Computed values

Task: estimate the optB88-vdW//rev-vdW-DF2 result for the dissociation of adsorbed SiH$_{3}$F into adsorbed SiH$_{2}$F and adsorbed H on the Si-terminated (021) surface of ZrSi$_{2}$ (c < a < b setting) (remark: not checked against measurements).
Answer: reaction energy E$_{rxn}$, non-interacting separate adsorbates -1.07 eV

Task: estimate the optB88-vdW//rev-vdW-DF2 result for the surface reaction MoCl$_{5}$* + SiI$_{3}$* → MoCl$_{4}$* + SiClI$_{3}$* on the mixed Mo/Si-terminated (110) surface of tetragonal MoSi$_{2}$ (remark: this method puts whole depositions too far uphill).
Answer: reaction energy E$_{rxn}$, non-interacting separate adsorbates -0.06 eV

Q: What does rev-vdW-DF2 give for the elementary step SiFCH$_{3}$* + * → CH$_{3}$* + SiF* on Pt(111) (remark: not checked against measurements)?
A: The reaction energy E$_{rxn}$, non-interacting separate adsorbates is -0.24 eV.

Q: What does r2SCAN on r2SCAN+rVV10 geometries give for the reaction Si-O + H2 → Si-H + H-O of one molecule with one Si-O bond in Hf$_{2}$Si$_{2}$O$_{5}$N$_{2}$ (amorphous) (at one 1.63 Å bond picked for a low product, with the attacked Si bonded to 1 O and 3 N, and the leaving O to 1 Si and 2 Hf at angles of 123° and 126° to the bond) (remark: the same calculation in r2SCAN+rVV10 missed its lab check on reaction energies; a learned potential made the glass; other bonds change too; the search is unsure in glasses with a metal)?
A: The Δ$_{r}$E relative to the infinitely separated molecule and glass, negative if exoergic is 0.19 eV.

Q: What does r2SCAN on r2SCAN+rVV10 geometries give for the reaction Ga-O + HBr → Ga-Br + H-O of one molecule with one Ga-O bond in InGaZnO$_{4}$ (amorphous) (at one 2 Å bond picked for a low transition state, with the attacked Ga bonded to 5 O, and the leaving O to 2 Ga and 2 In at angles of 93°, 100° and 121° to the bond) (remark: the same calculation in r2SCAN+rVV10 missed its lab check on reaction energies; a learned potential made the glass; other bonds change too; the search is unsure in glasses with a metal; the molecule falls apart with no barrier; the attacked bond doesn't fully break; includes a lasting rearrangement of the glass)?
A: The Δ$_{r}$E relative to the infinitely separated molecule and glass, negative if exoergic is -0.20 eV.

Task: estimate the optB88-vdW//rev-vdW-DF2 result for the reaction Al(N(CH3)2)(EtCp)* → Al(N(CH3)2)* + (EtCp)* on Al-terminated Ni2Al3(10-11) (remark: this method puts whole depositions too far uphill).
Answer: reaction energy E$_{rxn}$, non-interacting separate adsorbates -0.28 eV

Task: estimate the HSE06-D3(BJ)//r2SCAN+rVV10 result for the etch step (*O)3Si(CF3) + HF(g) + H2O(g) → (*O)3SiF + CHF3(g) + H2O(g) (HF replacing CF3, with H2O as the proton's relay) on α-cristobalite SiO2(101) with 4.9 single silanols per nm² (1.63 nm² cell) (remark: not checked against measurements).
Answer: relative energy of the separated products (separated reactants = 0) -1.80 eV

Q: What does optB88-vdW//rev-vdW-DF2 give for the reaction Ru(Me-amd)2* → Ru(Me-amd)* + Me-amd* on Al/Ru-terminated RuAl(110) (Me-amd: N,N'-dimethylacetamidinate) (remark: this method puts whole depositions too far uphill)?
A: The reaction energy E$_{rxn}$, non-interacting separate adsorbates is 0.47 eV.

Task: estimate the r2SCAN+rVV10//rev-vdW-DF2 result for the reaction SiH3CH3* → CH3* + SiH3* on Si-terminated NiSi2(111) precovered with 15.6 Ni per nm² (1.15 nm² cell) (remark: not checked against measurements).
Answer: reaction energy E$_{rxn}$, non-interacting separate adsorbates 0.14 eV

Q: What does r2SCAN+rVV10//rev-vdW-DF2 give for the elementary step Ti(CH$_{3}$)* → Ti* + CH$_{3}$* on the Si/Ti-terminated Ti$_{5}$Si$_{3}$(0001) slab (remark: this method puts whole depositions too far uphill; run without spin, with rev-vdW-DF2's change with spin added; the program warned about an electronic state)?
A: The reaction energy E$_{rxn}$, non-interacting separate adsorbates is -0.54 eV.

Task: estimate the rev-vdW-DF2 result for the formation of MoO$_{2}$Br* and N* from MoO$_{2}$NBr* on the Mo/N-terminated β-Mo$_{2}$N(001) slab (remark: this method puts whole depositions too far uphill).
Answer: reaction energy E$_{rxn}$, non-interacting separate adsorbates -0.29 eV

Q: What does optB88-vdW//rev-vdW-DF2 give for the reaction Ta((CH3)3CN)(N(CH3)2)3(NH2)* + H* → Ta((CH3)3CN)(N(CH3)2)2(NH2)* + HN(CH3)2* on N-terminated ε-TaN(10-11) (remark: this method puts whole depositions too far uphill)?
A: The reaction energy E$_{rxn}$, non-interacting separate adsorbates is -1.14 eV.

Q: What does RPBE//rev-vdW-DF2 give for the CH$_{3}$CC* → CH$_{2}$CC* + H* step on a θ-CuAl$_{2}$(101) slab with mixed Al/Cu termination (remark: not checked against measurements)?
A: The reaction energy E$_{rxn}$, non-interacting separate adsorbates is 0.22 eV.

Task: estimate the RPBE//r2SCAN+rVV10 result for the etch step (*Ge)GeI3 → *GeI + GeI2(g) (GeI2 leaving; once the site has reacted with 2 HI) on (111) surface of germanium with one H atop every top-layer Ge atom (1.25 nm² cell) (remark: r2SCAN+rVV10 missed its lab check on desorption).
Answer: reaction energy including product desorption -0.23 eV and reaction energy of the product desorption step -0.16 eV

Q: What does PBE0-D3(BJ) on r2SCAN+rVV10 geometries give for the reaction C-C + HBr → C-Br + H-C of one molecule with one C-C bond in a-C:H (36 at.% H, C$_{96}$H$_{54}$) (at one 1.58 Å bond picked for a low transition state, with the attacked C bonded to 1 H and 2 C, and the leaving C to 4 C at angles of 91°, 113° and 133° to the bond) (remark: the same calculation in r2SCAN+rVV10 missed its lab check on reaction energies; the glass is a bond-switching model; the search may have missed a lower form)?
A: The Δ$_{r}$E relative to the infinitely separated molecule and glass, negative if exoergic is -1.05 eV.

Q: What does optB88-vdW//rev-vdW-DF2 give for cleavage of fluorine from surface-bound AlFI, with AlI and F both staying adsorbed, on NiAl(100) terminated by aluminum (remark: this method puts whole depositions too far uphill)?
A: The reaction energy E$_{rxn}$, non-interacting separate adsorbates is -0.46 eV.